Calculated properties

ωB97M-V/SMD//B3LYP-D4 with no outer waters gives [RuO(HO₂)(O₂)(OH)(H₂O)](aq) (trigonal bipyramidal, triplet, ligand bound by 2 O, protonated at O; ligand, in any protonation state: peroxide) (remark: a ligand is largely a radical, so the oxidation state is only formal) a net atomic charge of the most positive H from IAO population analysis of 0.444 e and a net spin population (α − β) on Ru of 0.53.